Calculated properties

Formula	Symmetry	System	expt.	Theory	Result
Co5Pt2Cu	P3m1, no. 156	biaxial ε_∥ = +0.5%, (0001) plane	-	PBEsol	a 2.609 Å; unit cell dimension c 16.38 Å; calculated density 12.87 g/cm3; mean nearest-neighbour distance 2.493 Å; minimum first-shell distance around Co 2.396 Å; longest Co–X distance (X = first-shell neighbor) 2.636 Å
KNbO3	P4mm, no. 99	under uniaxial strain of -0.75% in the [110] direction	unstrained KNbO3 (orthorhombic, Amm2): density 4.617 g/cm³; unstrained KNbO3 (tetragonal perovskite, P4mm): a = 3.996, c = 4.063 Å (powder neutron diffraction)	r2SCAN	a 3.965 Å; unit cell dimension c 4.120 Å; calculated density 4.615 g/cm3; mean nearest-neighbour distance 2.089 Å; minimum first-shell distance around K 2.776 Å; longest K–X distance (X = first-shell neighbor) 2.944 Å
rock salt CeN	-	-	a = 5.01 Å (NaCl type, structure type probable), density 8.09 g/cm³ (cubic, theoretical)	PBEsol	a 4.988 Å; calculated density 8.247 g/cm3; mean nearest-neighbour distance 2.494 Å
AlBAs2	R3m	+1.5% uniaxial strain along [0001]	-	LDA	a 3.644 Å; unit cell dimension c 18.78 Å; calculated density 4.330 g/cm3; mean nearest-neighbour distance 2.175 Å; minimum first-shell distance around As 2.074 Å; longest As–X distance (X = first-shell neighbor) 2.482 Å
ZrHfN2	Pmmn	-0.75% uniaxial strain along [010]	-	PBE	a 3.175 Å; lattice constant b 5.427 Å; unit cell dimension c 5.504 Å; calculated density 10.43 g/cm3; mean nearest-neighbour distance 2.266 Å; minimum first-shell distance around Zr 2.300 Å
Ta2NbMo2C5	I4/mmm, no. 139	-	-	PBE	a 3.133 Å; unit cell dimension c 22.27 Å; calculated density 10.74 g/cm3; mean nearest-neighbour distance 2.204 Å
InSc2AlO6	R3, no. 146	biaxial ε_∥ = +1%, (0001) plane	-	LDA	a 5.213 Å; unit cell dimension c 13.72 Å; calculated density 5.056 g/cm3; mean nearest-neighbour distance 1.966 Å; minimum first-shell distance around Sc 2.024 Å; longest Sc–X distance (X = first-shell neighbor) 2.177 Å
PdNiGeSi	Pm, no. 6	-	-	PBE	a 5.662 Å; lattice constant b 3.351 Å; unit cell dimension c 6.060 Å; calculated density 7.679 g/cm3; mean nearest-neighbour distance 2.388 Å; angle between the a and c axes of the conventional cell 90.53 °